Simulation summary

Calculations on substitutional As in trigonal S (P3₂21) (1 in 27) with HSE06@PBE (remark: doubtful) yield a calculated largest energy gap near the Fermi level of 1.720 eV. Measurements on undoped S (native sulfur, Fddd) find a band gap of 2.6 eV (approximate).
Calculations on a neutral Ag vacancy in Li2AgAuO2 (Fmmm) (36-atom cell) with PBEsol yield an average displacement of first-nearest-neighbor atoms away from the defect site of 0.098 Å and a maximum host-atom displacement of 0.142 Å.
With r2SCAN, we obtain for the trigonal Sc₂CS(112̄0) surface (P3m1) (5.7 Å film) a calculated band-gap energy of 1.29 eV.
Calculations on the monoclinic CoNiSi₄(100) surface (C2/m) (12.3 Å film) with PBE yield an E_vac − E_F of 4.88 eV.